Computed values

the reaction Rh(cod)* + O* → Rh(cyclo[CH2CH2CHCHCH2CHCHCH])* + OH* on Rh(211), cod: 1,5-cyclooctadiene by rev-vdW-DF2 => r(C···H) of the scissile bond in the transition structure 1.46 Å, hydrogen-oxygen distance in the activated complex (bond being formed) 1.17 Å, rigid-slab imaginary frequency at the first-order saddle point, given as a positive number 1396 cm^-1, net Bader charge on the adsorbate in the activated complex -0.37 e, zero-point energy contribution to the forward activation barrier -0.17 eV
reaction Ir(EtCp)(cod)* → Ir(cyclo[C(CHCH3)CHCHCHCH])(cod)* + H* on Ir(111) precovered with 0.6 (EtCp) per nm², 1.61 nm² cell, cod: 1,5-cyclooctadiene by rev-vdW-DF2 => r(C···H) of the scissile bond in the transition structure 1.42 Å, rigid-slab imaginary frequency at the first-order saddle point, given as a positive number 740 cm^-1, net Bader charge on the adsorbate in the activated complex 0.22 e, zero-point energy contribution to the forward activation barrier -0.11 eV
the reaction cyclo[C(C(C)(CH3))CCC(CH)CHCH]* → cyclo[C(C(C)(CH3))CCC(C)CHCH]* + H* on Ru(0001) by rev-vdW-DF2 => r(C···H) of the scissile bond in the transition structure 1.57 Å, rigid-slab imaginary frequency at the first-order saddle point, given as a positive number 797 cm^-1, net Bader charge on the adsorbate in the activated complex -1.28 e, zero-point energy contribution to the forward activation barrier -0.13 eV
*Mo(N(CH₃)₂)4 → *Mo(CH₃NCH₂)(N(CH₃)₂)3 + *H over C/Mo(110) (C precoverage 9.1 atoms/nm²), 1.75 nm² cell by rev-vdW-DF2 (remark: the layer has a lower arrangement that the search missed; the surface itself rearranges; counts from the reactant's rearranged layer; may include a further rebuilding of the surface) => r(C···H) of the scissile bond in the transition structure 1.59 Å, rigid-slab imaginary frequency at the first-order saddle point, given as a positive number 943 cm^-1, net Bader charge on the adsorbate in the activated complex -0.53 e, zero-point energy contribution to the forward activation barrier -0.16 eV